Within DFT-LDA, PbCdHg2Se4 (I-42m, no. 121) is found to have an orientationally averaged effective hole mass (harmonic average) of 0.735 m0.